First-principles data

Crystal	Case	Method	Remark	Si–F bond length [Å]	Length of the shortest silicon–oxygen bond [Å]	Maximum Si–O bond length [Å]	Si–N bond length to the adsorbate [Å]
amorphous SiO2 with 4.1 F per nm²	surface Si atom (bonded to F and 3 O, and to N of the adsorbate; 0.9 Å below the adsorbate-free surface's top heavy atom) beside intact adsorbed NMe3, coverage 0.69 per nm²	r²SCAN+rVV10	one small patch, and a learned potential made the glass; the surface is metastable, as it has a lower form	1.60	1.64	1.73	2.16